First-principles data

At the DFT-HSE06 level, substitutional nickel on the platinum site (site 1 of 4) in GePt9Ti2 in P4/mmm, tetragonal (substitution level 1/18) shows a density of states within about 0.4 eV of the Fermi energy of 0.277 states/eV per atom.

According to DFT (LDA), Ti10B3C3Si4 in P2/m has a density of states within about 0.4 eV of the Fermi energy of 0.338 states/eV per atom.

According to r2SCAN+D3(BJ)-ATM, neutral hydrogen at an interstitial site in Hf2S10TaZr2 in P-3m1, trigonal (45 atoms per supercell) has a density of states within about 0.4 eV of the Fermi energy of 0.290 states/eV per atom.

At the DFT-PBEsol level, CoNi8 in I4/mmm, tetragonal shows a density of states within about 0.4 eV of the Fermi energy of 1.372 states/eV per atom, a spin polarisation in the vicinity of the Fermi level of -67.87 % and a largest single-site spin moment (m_max) of 1.794 Bohr magnetons.